| Formula | Space group | Case | Functional | Remark | Result |
|---|---|---|---|---|---|
| tetraindium tritelluride | #58 | ε_biax = -3% in the (100) plane | PBEsol | - | strain energy per atom 13.43 meV per atom; mean in-plane stress σ∥ (positive = tensile) -2.361 GPa |
| chalcopyrite zinc tin antimonide | - | -1.5% [100] uniaxial strain | LDA | - | strain energy per atom 0.932 meV per atom; tension-positive uniaxial stress -0.664 GPa |
| Zn4SiGe3O12 | Cm | +3% biaxial strain in the (010) plane | r2SCAN | - | strain energy per atom 5.837 meV per atom; mean in-plane stress σ∥ (positive = tensile) 2.515 GPa |
| Ag2CdGeTe4 | #121 | -4.5% [100] uniaxial strain | r2SCAN | - | strain energy per atom 4.865 meV per atom; tension-positive uniaxial stress -0.992 GPa |
| D019 Fe3Ga | - | ε_biax = -1.5% in the (0001) plane | CHGNet 0.3.0 (machine-learned potential) | - | strain energy per atom 3.213 meV per atom; mean in-plane stress σ∥ (positive = tensile) -2.870 GPa |
| cerium cobalt nickel arsenide (CeCoNiAs2) | #129 | -3.6% [110] uniaxial strain | SevenNet-0 (machine-learned potential) | - | strain energy per atom 4.957 meV per atom; tension-positive uniaxial stress -2.679 GPa |
| Sr4Ir4Ga2SiGe | #107 | +1.2% [100] uniaxial strain | PET-OMAD-S (machine-learned potential) | - | strain energy per atom 1.448 meV per atom; tension-positive uniaxial stress 1.594 GPa |
| Zn4P6N12S | #217 | -3% [111] uniaxial strain | r2SCAN | - | strain energy per atom 8.709 meV per atom; tension-positive uniaxial stress -7.544 GPa |
| Cs-K-Au-Bi compound Cs3K2AuBi2 | #166 | sheared by +5.4% between the [0001] and [11-20] axes | PET-OMat-S (machine-learned potential) | - | strain energy per atom 1.622 meV per atom; shearing stress 0.230 GPa |
| Pd-Cu-Al compound PdCu2Al3 | #123 | ε_biax = -0.8% in the (001) plane | PBEsol | doubtful | strain energy per atom 0.877 meV per atom |
| yttrium rhenium platinum silicide (Y2RePt3Si4) | #115 | ε_biax = +4.5% in the (001) plane | PET-MAD-S 1.6 (machine-learned potential) | - | strain energy per atom 35.27 meV per atom; mean in-plane stress σ∥ (positive = tensile) 7.789 GPa |
| Ca-Pt-Ag compound Ca4PtAg | #15 | (001)-plane biaxial strain: +2.4%, cell clamped out of plane | PET-OMat-S (machine-learned potential) | - | strain energy per atom 6.806 meV per atom; mean in-plane stress σ∥ (positive = tensile) 1.413 GPa |
| Au-Cu compound AuCu5 | #59 | -0.75% [001] uniaxial strain | EAM (force field) | - | strain energy per atom 0.338 meV per atom; tension-positive uniaxial stress -1.162 GPa |
| Mn-Fe-Ni compound MnFe2Ni | #123 | ε_biax = -0.8% in the (001) plane | MEAM (force field) | - | strain energy per atom 0.737 meV per atom; mean in-plane stress σ∥ (positive = tensile) -1.255 GPa |
| Ti-W-Al compound TiWAl6 | #12 | +1% strain along the [100] axis, no transverse cell relaxation | EAM (force field) | doubtful: it relaxed to a cell whose proportions differ from the given one's by over 8% | strain energy per atom 0.536 meV per atom; tension-positive uniaxial stress 0.979 GPa |
| Fe-Co-Ni compound Fe14CoNi | #139 | ε_biax = +2% in the (001) plane | PBEsol | doubtful | strain energy per atom 6.608 meV per atom |
| Zn7Cu | Fmmm | -4.5% biaxial strain in the (010) plane, other dimensions held | r2SCAN | doubtful | strain energy per atom 43.31 meV per atom |
| magnesium mercury zinc selenide (Mg3HgZn4Se8) | #156 | ε_biax = -2% in the (0001) plane | BEEF-vdW | - | strain energy per atom 6.213 meV per atom; mean in-plane stress σ∥ (positive = tensile) -1.915 GPa |
| C2HgN2Se2 | #14 | -3% [010] uniaxial strain | r2SCAN+D3(BJ) | - | strain energy per atom 0.824 meV per atom; tension-positive uniaxial stress -0.435 GPa |
| barium cuprate | #65 | +0.8% [010] uniaxial strain | r2SCAN | - | strain energy per atom 0.691 meV per atom; tension-positive uniaxial stress 1.805 GPa |
| C15 NbCo2 | Fd-3m | -3% uniaxial strain along [001] | PET-OMat-S (machine-learned potential) | - | strain energy per atom 9.115 meV per atom; tension-positive uniaxial stress -7.675 GPa |
| silica | #1 | +2% strain along the [100] axis, no transverse cell relaxation | Tersoff (force field) | - | strain energy per atom 3.429 meV per atom; tension-positive uniaxial stress 2.160 GPa |
| Pb4Cd2Te5Se | C2/m | -3% biaxial strain in the (001) plane | PBE0 | - | strain energy per atom 11.98 meV per atom; mean in-plane stress σ∥ (positive = tensile) -2.082 GPa |
| cadmium oxide | #225 | ε_biax = +1% in the (001) plane | PET-OMat-S (machine-learned potential) | - | strain energy per atom 1.284 meV per atom; mean in-plane stress σ∥ (positive = tensile) 1.495 GPa |
| barium indium phosphide (Ba2InP2) | #36 | (001)-plane biaxial strain: +1.5%, cell clamped out of plane | r2SCAN | - | strain energy per atom 3.245 meV per atom; mean in-plane stress σ∥ (positive = tensile) 1.152 GPa |
| magnesium cadmium zinc sulfide (MgCd2Zn3S6) | #156 | (11-20)-plane biaxial strain: +2%, cell clamped out of plane | PET-OMAD-S+D3(BJ) (machine-learned potential) | - | strain energy per atom 8.189 meV per atom; mean in-plane stress σ∥ (positive = tensile) 3.015 GPa |
| Sr-Cu-Ag-Zn compound Sr4CuAg3Zn2 | #8 | (001)-plane biaxial strain: +2%, cell clamped out of plane | PET-OMat-S (machine-learned potential) | - | strain energy per atom 4.136 meV per atom; mean in-plane stress σ∥ (positive = tensile) 1.185 GPa |
| Hg6S4SeTe | P3m1 | -3% uniaxial strain along [11-20], other dimensions held | Stillinger-Weber (force field) | - | strain energy per atom 6.820 meV per atom; tension-positive uniaxial stress -2.780 GPa |
| Al2SSe2 | #109 | -2.4% [110] uniaxial strain | SevenNet-0 (machine-learned potential) | - | strain energy per atom 0.565 meV per atom; tension-positive uniaxial stress -0.264 GPa |
| Mn-Co-Al compound MnCo2Al | #225 | ε_biax = -1.5% in the (001) plane | PET-OMat-S (machine-learned potential) | - | strain energy per atom 4.766 meV per atom; mean in-plane stress σ∥ (positive = tensile) -4.388 GPa |
| hafnium zirconium tin sulfide (HfZrSn2S8) | #10 | sheared by +2.25% between the [100] and [010] axes | rev-vdW-DF2 | - | strain energy per atom 1.348 meV per atom; shearing stress 0.837 GPa |
| Hf4ZrTiS2Se10 | P1 | +2% biaxial strain in the (001) plane | rev-vdW-DF2 | - | strain energy per atom 4.568 meV per atom; mean in-plane stress σ∥ (positive = tensile) 1.488 GPa |